At the RPBE//r2SCAN+rVV10 level, the reaction In* + NH3(g) → In(NH3)* at a top In atom (originally bonded to 3 O and 3 F) on fluorinated bixbyite In2O3(111), with 3.4 F per nm² (1.78 nm² cell) (remark: not checked against measurements; a state may be metastable) shows a reaction energy of ligand uptake of -0.19 eV.

At the DFT (r2SCAN) level, an In atom (neighbours O at 2.08, 2.09, 2.18, 2.21 and 2.23 Å; nearest metal Ga at 3.08 Å; 4.6 Å from the defect) at an O vacancy (charge +1; the missing O was bonded to 1 In, 1 Ga and 1 Zn; nearest metals Ga at 1.7 Å, Zn at 2.1 Å, In at 2.4 Å, Zn at 3.0 Å and Ga at 3.5 Å) in amorphous InGaZnO4 (remark: a learned potential made the glass; this form is never the stable one in HSE06) shows a s-orbital spin population in the atom's PAW sphere of 0.002 electrons, an α minus β p-electron population in the atom's PAW sphere of 0.001 electrons and a local d spin magnetization in the PAW sphere of 0.001 electrons.

According to PBEsol on HSE06 geometries, interstitial C next to interstitial H in diamond cubic Si [Fd-3m] (charge 0, spin 1/2, about C1 symmetry, nucleus: Si with 4 Si at 2.33 to 2.36 Å, 3.69 Å from the atom with the most spin) has a N↑ − N↓ in the atom's Voronoi cell of 0.028 electrons.

At the B3LYP-D4/C-PCM level, the first transition state in the aqueous cleavage of the Si-O bond of Si(OH)2-O in the ring Si(OH)2O(Si(OH)2O)2 (a cluster model of strained SiO2) by water (helped by H3PO4) (3 further explicit waters, etchant at 1 mol/L, associative path; at this point: Si-O forms) shows a length of the Si–O bond to the leaving group of 1.680 Å, an imaginary frequency magnitude of 107 1/cm, a r(Si–O, forming) of 2.283 Å and an angle of the bond being formed to the leaving-group bond of 179 deg.

According to DFT (r2SCAN), the 96 O atoms in a-InGaZnO (In:Ga:Zn = 5:1:3) (quenched sample no. 1, free of defects) (remark: not checked against measurements; a learned potential made the glass) has a mean O 1s core-level binding-energy shift in the initial-state approximation for the 4 sites coordinated by 2 In and 1 Ga, referenced to the mean of all O sites of 0.15 eV, a mean initial-state ΔEB(O 1s) of the 9 atoms bonded to 2 In, 1 Ga and 1 Zn (vs. mean of all O) of 0.40 eV, a mean O 1s core-level binding-energy shift in the initial-state approximation for the 4 sites coordinated by 2 In and 1 Zn, referenced to the mean of all O sites of -0.62 eV, a mean O 1s core-level binding-energy shift in the initial-state approximation for the 17 sites coordinated by 2 In and 2 Zn, referenced to the mean of all O sites of -0.07 eV, an initial-state contribution to the oxygen 1s binding-energy shift, averaged over the 7 atoms bonded to 3 In and referenced to the average of all oxygen atoms of -0.49 eV and a mean O 1s core-level binding-energy shift in the initial-state approximation for the 3 sites coordinated by 3 In and 1 Ga, referenced to the mean of all O sites of 0.40 eV.

At the RPBE on PBEsol geometries level, C on an interstitial site at the 90° (edge) 1/2⟨111⟩ dislocation in W [Im-3m] (b = 1/2⟨111⟩, line direction ⟨112⟩, slip plane (110), defect spacing of 7.7 Å along the line) (remark: the same calculation in r2SCAN missed its lab check) shows a segregation energy to the dislocation, sign chosen so that positive means attraction of 1.95 eV.

According to DFT (r2SCAN), V_O in monoclinic ZrO2 (O sublattice position coordinated by 3 Zr atoms, mean separation 2.09 Å, total spin magnetization 0 μB (charge state +2), 1 μB (charge state +1)) (remark: the host also self-traps holes; such energies were too low in their lab check) has a photon energy of vertical emission on hole capture at charge +1, if radiative of 1.79 eV and a Franck-Condon photoionization energy for hole release from charge +2 of 3.88 eV.

At the hybrid DFT (HSE06) level, Gd_C in C [Fd-3m] shows a dNN(Gd–C) at q = -1 of 1.97 Å and an off-center displacement of Gd (charge state -1) of 0.09 Å.

At the hybrid DFT (HSE06) level, a vacancy of Zn in wurtzite ZnO [P63mc] (charge 0, spin 1, about Cs symmetry) shows a total spin population on the O atoms of 1.97 electrons and a total spin population on the Zn atoms of 0.03 electrons.

At the HSE06 on r2SCAN geometries level, an In atom (bonded to 6 O; 2.66 Å from the defect) at an O vacancy holding two H (charge +2; as one H on metal and a hydroxyl; the missing O was bonded to 3 In; nearest metals In at 1.8 Å, In at 2.3 Å, In at 2.3 Å, In at 3.2 Å and In at 3.6 Å) in a-InGaZnO (In:Ga:Zn = 10:1:1) (remark: such values missed their lab check, which had only other elements; a learned potential made the glass) shows a quadrupole coupling constant C_Q of ¹¹⁵In of 163 MHz.

At the HSE06 on r2SCAN geometries level, an isolated Al atom dissolved in a-SiOₓ of composition x = 1.5 (in charge state +2, EF = (E_VBM + E_CBM)/2, averaged over the most favourable site per cell) (remark: not checked against measurements; the glass is a bond-switching model; charge or spin leaves the guest in some cells) shows a solution energy relative to a free aluminum atom of 0.39 eV.

According to transition-state theory on r2SCAN+rVV10, the etch step CH3F(g) → CH3 (on 2 Cu) + F (on 2 Cu) (CH3F breaking its C-F bond) on adsorbate-free Cu(100) (periodic surface cell, 1.01 nm² in area) (remark: not checked against measurements) has a log10 of the rate per empty site in s⁻¹ for gas-phase reactant at 1 Torr crossing the barrier at 25 °C of -9.4, a log10 of the rate per empty site in s⁻¹ for gas-phase reactant at 1 Torr crossing the barrier at 250 °C of -3.7, a log10 of the rate per empty site in s⁻¹ for gas-phase reactant at 1 Torr crossing the barrier at 600 °C of -0.4, a log10 k (k in s⁻¹) at 25 °C, starting from the adsorbed state of -4.5, a log10 k (k in s⁻¹) at 250 °C, starting from the adsorbed state of 3.0 and a log10 k (k in s⁻¹) at 600 °C, starting from the adsorbed state of 7.1.

According to ωB97M-V//ωB97X-D3(BJ), the gas-phase dissociative electron attachment e⁻ + CoCl2(NH3) → CoCl2⁻ + NH3 (remark: not checked against measurements) has a reaction threshold energy from thermochemistry at 0 K of -1.46 eV.

According to DFT (PBEsol), Ru on Al's site in wurtzite AlN [P63mc] (charge +1) (remark: from a small supercell, whose images affect the defect strongly) has a d(Ru–N) for the 3 closest N atoms of 1.93 Å, a radial force constant kr between Ru and each of its 3 nearest N neighbours of 13.3 eV/Å², a separation between ruthenium and its 4th closest neighboring nitrogen atom of 2.05 Å and a bond-stretching force constant k between Ru and its 4th closest N atom of 7.7 eV/Å².

At the transition-state theory on rev-vdW-DF2//r2SCAN+rVV10 level, the reaction WF6 → WF5* + F* (with further changes of bonds) on disordered RuO2 layer on Ru(0001), with 3.8 OH per nm² (a model of ruthenium's native oxide) (1.57 nm² cell, gas at 10 Pa) (remark: this method missed its lab check on sticking probabilities; includes a rearrangement of the surface; its electronic state is in doubt; one patch of a glass that a learned potential made; other bonds change too; the product can fall back, so it assumes a further step that takes 1 s) shows a log10(net TOF / s⁻¹) at 150 °C, without competing reactions of 2.4, a log10(net TOF / s⁻¹) at 250 °C, without competing reactions of -0.2, a log10(net TOF / s⁻¹) at 350 °C, without competing reactions of -2.0 and a log10(net TOF / s⁻¹) at 450 °C, without competing reactions of -3.3.

At the optB88-vdW//rev-vdW-DF2 level, the reaction RuH2(PF3)4* → RuH2(PF3)3* + PF3* on Ru/Si-terminated CsCl-type RuSi(110) (remark: the same calculation in rev-vdW-DF2 missed its lab check) shows an ETS − EIS, with the adsorbed reactant as initial state of 0.16 eV and a transition-state energy referenced to the vapor-phase reactant of -0.81 eV.

At the HSE06 on r2SCAN+rVV10 geometries level, a free-standing (001) film of 2 cation layers cut from polar orthorhombic (Pca21) Hf0.5Zr0.5O2 (polar axis c, Hf and Zr in alternate planes, with 1 × (F⁻ added on the positive face and O replaced by F on the negative face) per 26 Å² cell) (remark: not checked against measurements; it may have no barrier to the lower form; only metastable; the k-mesh can miss a band edge) shows an ionization potential of the positively poled surface of 8.42 eV, an ionization energy (IE) at the face with negative polarization charge of 8.38 eV, an electron affinity E_vac − EC on the side with positive bound polarization charge of 3.09 eV, an EA of the negatively polarized surface of 3.05 eV and a theoretical band gap (counting any surface states) of 5.33 eV.

At the PBEsol (partly with r2SCAN force constants) + T-matrix and Boltzmann transport level, In_C in 4H-SiC (4H, C(h) site, charge state +1, 2 unpaired electrons, free-carrier scattering neglected, defect concentration 1×10²⁰ cm⁻³) (remark: the same calculation in r2SCAN missed its lab check on dopants that give free carriers; leaves out scattering by the defect's spin or reorientation; from a small supercell, whose images affect the defect strongly; sensitive to a small gap between the defect's levels) shows a mean rate of pure mass-difference scattering of phonons by defects at 2 THz of 1.5 ns⁻¹, a mean rate of pure mass-difference scattering of phonons by defects at 3 THz of 12 ns⁻¹, a mean rate of pure mass-difference scattering of phonons by defects at 4 THz of 95 ns⁻¹, a mean rate of pure mass-difference scattering of phonons by defects at 6 THz of 230 ns⁻¹, a mean rate of pure mass-difference scattering of phonons by defects at 8 THz of 71 ns⁻¹ and a mean rate of pure mass-difference scattering of phonons by defects at 12 THz of 82 ns⁻¹.

At the r2SCAN+rVV10 level, the reaction BH* → B* + H* (decomposition of an adsorbed fragment; the group's H moves to a surface Ge atom that is two bonds from its site) bridging the two atoms of one dimer (Ge and Ge) on clean Ge(001)-(2×1) apart from the reaction site (slab model with a 2.56 nm² lateral cell) (remark: this method missed its lab check on barriers) shows an E_act of 1.90 eV and a reverse reaction barrier of 1.55 eV.

According to rev-vdW-DF2, HCO on CH2CHCH2-precovered Mo(110) (2.7 CH2CHCH2/nm²) (slab area 1.12 × 10⁻¹⁴ cm² per cell) has a minimum adsorbate–surface C–Mo distance of 2.15 Å, a minimum adsorbate–surface O–Mo distance of 2.09 Å, a C-H bond length of the adsorbed species of 1.11 Å and a C-O bond length of the adsorbed species of 1.43 Å.

At the ωB97X-D3(BJ) level, the ligand-exchange pathway from GaF3 + SiH2Cl2 to GaHF2 + SiHCl2F in the gas phase shows a molar activation entropy from infinitely separated reactants along the singlet reaction path at 1 bar and 298 K of -162.5 J/(mol K) and a zero-point vibrational energy contribution to the enthalpy of activation from separated reactants along the singlet path of 3.9 kJ mol⁻¹.

At the RPBE//rev-vdW-DF2 level, HN(CH3)2/Ru(10-11) (remark: the same calculation in rev-vdW-DF2 missed its lab check) shows an E_ads (negative if bound) of -0.60 eV and a formation energy relative to CH4(g), NH3(g) and H2(g) of 1.59 eV.

According to HSE06+rVV10 on r2SCAN+rVV10 geometries, Al adatom on free-standing 1L 1H-MoSe2 with a V_Mo + 3V_Se defect complex of adjacent sites, cut from the upper face (remark: the same calculation in r2SCAN+rVV10 missed its lab check) has a binding energy at the global-minimum site with respect to the free atom, positive if bound of 4.58 eV, an ETS − E_free atom for penetration through the sheet of -4.23 eV, an energy at the most stable site relative to an adatom on the pristine sheet of -3.10 eV and an energy change from an adatom on the pristine sheet to the transition state for crossing the sheet of -2.74 eV.

According to DD-RSH-CAM, W on Al's site in ScAl7N8 [Cm] (an ordered alloy, on the 2a site with 4 N neighbours at a mean 1.91 Å) has a dNN(W–N) at q = +3 of 1.84 Å, an off-center displacement of W (charge state +3) of 0.05 Å, a dNN(W–N) at q = +2 of 1.90 Å, an off-center displacement of W (charge state +2) of 0.17 Å, a dNN(W–N) at q = +1 of 1.94 Å and an off-center displacement of W (charge state +1) of 0.29 Å.